When Sc2CS [R-3m] is calculated with HSE, the calculated band gap is 0.19 eV.
When VO [Cmcm] is calculated with HSE, the calculated band gap is 3.37 eV.
When defect chalcopyrite HgGa2Te4 [I-4] is calculated with HSE, the calculated band gap is 1.47 eV.
We ran r2SCAN+rVV10 on zircon gadolinium vanadate and found that its calculated band gap is 3.37 eV.
We ran r²SCAN on strontium palladium antimonide (SrPd$_{2}$Sb$_{2}$) [P4/nmm] and found that its calculated band gap is 0.00 eV. Experiment gives it a band gap of 0 eV (CaBe2Ge2 type, a metal, no gap).
When MoB$_{2}$O$_{6}$ [Pmn2$_{1}$] is calculated with HSE, the calculated band gap is 4.06 eV.
We ran r²SCAN on strontium carbonate [P2$_{1}$2$_{1}$2$_{1}$] and found that its calculated band gap is 5.62 eV.
When zircon (ZrSiO$_{4}$) is calculated with DD-r2SCANH with spin-orbit coupling, the calculated band gap is 7.76 eV. Experimentally, it has a band gap of 6.5 eV (body-centred tetragonal, approximate experimental value).
When Cs$_{2}$SrBr$_{2}$Cl$_{2}$ [I4/mmm] is calculated with HSEsol, the calculated band gap is 5.65 eV.
When Ba3OsON4 [I4/mcm] is calculated with r²SCAN, the calculated band gap is 1.58 eV.
When Cs$_{5}$I$_{4}$Br [R$\bar{3}$m] is calculated with HSE, the calculated band gap is 5.04 eV.
When NaBaYWO$_{6}$ [F$\bar{4}$3m] is calculated with HSE, the calculated band gap is 3.97 eV.
We ran r²SCAN on Sr2Nb3O9 [P4/mmm] and found that its calculated band gap is 0.00 eV.
We ran rev-vdW-DF2 on bromine monochloride [Cmcm] and found that its calculated band gap is 1.62 eV.
When CsLaS2 [R3m] is calculated with HSE, the calculated band gap is 3.50 eV.
When TlCr(SeO$_{4}$)$_{2}$ [P$\bar{3}$] is calculated with r2SCAN+rVV10, the calculated band gap is 2.81 eV.
When rubidium sodium lithium oxide (Rb$_{2}$NaLiO$_{2}$) [P4/nmm] is calculated with r²SCAN, the calculated band gap is 2.92 eV.
We ran r²SCAN on SnNF [P4/nmm] and found that its calculated band gap is 0.74 eV.
We ran HSE06+D3 on PbO [Pmn21] and found that its calculated band gap is 2.57 eV. Measurements on PbO (phase not stated) find a band gap of 2.8 eV.
We ran HSE on sodium bismuth oxide (NaBiO$_{2}$) [Fdd2] and found that its calculated band gap is 2.48 eV.
When yttrium molybdenum fluoride (YMoF$_{6}$) [Fm$\bar{3}$m] is calculated with r²SCAN, the calculated band gap is 2.88 eV.
We ran GW (G0W0 from r2SCAN) on SnP$_{2}$Se$_{6}$ [C2] and found that its calculated band gap is 1.44 eV.
When ScZr8Cd [P21/m] is calculated with r²SCAN, the calculated band gap is 0.00 eV.
When CaB$_{2}$S$_{4}$ [I$\bar{4}$] is calculated with TASK, the calculated band gap is 4.34 eV.